First-principles data

When gaseous NbI5⁻ (doublet, anion of: niobium pentaiodide) is calculated with ωB97X-D3(BJ), the shortest Nb–I bond length (central atom to ligand) is 2.640 Å, the largest Nb–I separation between centre and ligand is 2.717 Å, the minimum bond angle θ(I–Nb–I) is 89 degrees and the largest angle subtended at Nb by two I atoms is 177 degrees.